Simulation summary

With HSE, we obtain for Cr on Ga's site in wurtzite GaN (space group P63mc) (charge +1, spin 1, about C3v symmetry, nucleus: Ga with 4 N at 1.94 to 1.95 Å, 5.52 Å from the atom with the most spin, mean of 3 alike) (remark: the isotropic part lacks core polarization) a ⁶⁹Ga isotropic hyperfine coupling of 0.98 MHz and an anisotropic part (A∥ − a_iso)/2 of the ⁶⁹Ga hyperfine interaction of 0.12 MHz.